Computed values

Within HSE06, Pt2CuAs in Fm-3m is found to have a volume of 14.6 Å³/atom.

LaRu2SiP in I4mm was studied in PBEsol, where its density of states within about 0.2 eV of the Fermi level equals 0.442 states/eV per atom, its Drude plasma energy (mean over directions) equals 4.129 eV, its Drude plasma energy (in the basal plane) equals 3.289 eV, its Drude plasma energy (along c) equals 5.431 eV, its resistivity times mean free path, ρλ (mean over directions) equals 15.12 10⁻¹⁶ Ω m² and its resistivity times mean free path, ρλ (in the basal plane) equals 22.62 10⁻¹⁶ Ω m².

Within PBEsol, BeHgZn2S4 in I-42m is found to have a formation energy of -0.73 eV/atom.

InAl2As3 in I-4m2 was studied in DD-r2SCANH, where its calculated band gap equals 1.99 eV.

Rh2Cu3 in I4/mmm was studied in HISS (remark: doubtful), where its magnetic moment equals 0.53 μB/atom.

Cu4HfTe4 in I-42m was studied in B3PW91, where its calculated smallest direct gap equals 2.833 eV.

Sn3Si7 in I-4m2 (+3% uniaxial strain along [110]) was studied in vdW-DF-cx, where its calculated band gap equals 0.00 eV.

Within HSE06, Ca4Fe in Pm-3m (on the lattice of Ca4Pt) is found to have a magnetic moment of 0.50 μB/atom.

Within PBEsol, Cs3LiMoWO8 in P3m1 is found to have a lowest optical phonon at the zone centre (negative if imaginary) of 26.45 cm⁻¹, a mean electronic relative permittivity of 2.879, a long-wavelength refractive index (mean over directions) of 1.697 and a birefringence (extraordinary less ordinary index) of 0.020.

Within revTPSS, TiNi4Cu in F-43m (remark: doubtful: it includes the strain energy of another functional's geometry) is found to have a formation energy of -0.25 eV/atom.

Zn2Y6Ga3Si in I4mm was studied in r2SCAN+SOC, where its volume equals 22.4 Å³/atom.

In6PAs5 in C222 was studied in r2SCAN, where its lattice constant a equals 6.075 Å, its lattice constant b equals 18.22 Å, its lattice constant c equals 6.075 Å, its density equals 5.406 g/cm³, its mean distance to the nearest neighbour equals 2.613 Å and its mean distance from As to its 4 nearest neighbours equals 2.641 Å.

Zr2CO in P4/mmm was studied in LDA (remark: doubtful: it includes the strain energy of another functional's geometry), where its energy of mixing from ZrC and ZrO in the Fm-3m structure equals -127.7 meV/atom.

Within PBEsol, GaAl4P5 in I-4m2 (remark: doubtful) is found to have an electron effective mass of 0.33 m_e.

Within PBEsol, barium hexafluorostannate in R-3m (-2% uniaxial strain along [11-20]) is found to have a static dielectric constant of 10.2.

Within r2SCAN+rVV10, InSb3Se3Te3 in Pm (remark: doubtful: the gap is so narrow that the bands may be inverted) is found to have a hole mass (harmonic mean over directions) of 0.253 m_e.

TiPt2Se5Te in Cm was studied in r2SCAN+D3(BJ), where its lowest optical phonon at the zone centre (negative if imaginary) equals 31.36 cm⁻¹.

Na2LiMoF6 in Fm-3m was studied in HISS, where its largest spin moment on one atom equals 1.974 μB.

Within PBEsol+D3(BJ), BaMg3 in Pmmm (remark: doubtful) is found to have a mean Fermi velocity of 4.619 10⁵ m/s.

Within HSE06, Na2Rh in Fm-3m (at 4 GPa) (remark: doubtful: a missing or small moment may come from starting with too little spin, or none) is found to have a magnetic moment of 0.00 μB/atom.

Within PBEsol, CsGaPH in P3m1 is found to have an electron effective mass of 0.15 m_e.

TiNiIn in P6_3/mmc was studied in PBEsol (remark: without LO-TO splitting), where its highest zone-center phonon equals 289 cm-1.

Mg2Ge2P3N in C2 was studied in r2SCAN, where its transverse speed of sound in a polycrystal equals 3.534 km/s and its elastic Debye temperature equals 441.3 K.

Within SOGGA, Ra2LaSbO6 in R-3 (on the lattice of Ra2LaBiO6) (remark: without LO-TO splitting) is found to have a highest zone-center phonon of 665 cm-1.